Q: What does r2SCAN+rVV10 give for P3121 GaPO4(0001) on R-3m YOF(0001)?
A: The work of separation is 0.757 J/m², the shortest distance across is 1.79 Å and the interface dipole is 0.0719 eV.